According to r2SCAN, Y₄Al₂O (I4/mmm, #139) has a net magnetic moment of 0.00 μB per atom.
According to r²SCAN+rVV10, Ge(110) deposited on trigonal Si₃N₄(101̄0) has a work of separation of 2.20 J/m², a shortest distance across of 1.86 Å and an interface dipole of 0.0773 eV.
According to r²SCAN+rVV10 with HSE06 band edges, CdZnTe₂(001) [zincblende (100)] on MgO(100) has a valence offset (film less substrate) of 2.25 eV and a conduction offset (film less substrate) of -2.91 eV.
At the r²SCAN+rVV10 level, PbS(100) deposited on Ge(100) shows a shortest distance across of 3.13 Å and an interface dipole of -0.636 eV.
At the r²SCAN+rVV10 with HSE06 band edges level, the 2D heterostructure ZrS₂/Mo₀.₇₅W₀.₂₅Se₂ shows an electron barrier from the lower sheet into the upper of -1.19 eV.
At the r²SCAN+rVV10 with HSE06 band edges level, As₂SO₆(001) contacted by Re(0001) (remark: this method failed a lab check: a barrier's change between two metals on one substrate) shows an electron barrier of 2.95 eV and a hole barrier of 2.77 eV.
According to r²SCAN+rVV10, P-6m2 WN(10-10) on Im-3m W(100) has a work of separation of 4.11 J/m², a shortest distance across of 2.01 Å and a contact potential of 0.567 eV.
According to r2SCAN, MgNi/amorphous SiO₂ (remark: a learned potential made the glass) has an effective work function of 3.26 eV, a work function of the parted electrode of 3.29 eV and a unrelaxed work of separation of 1.09 J/m².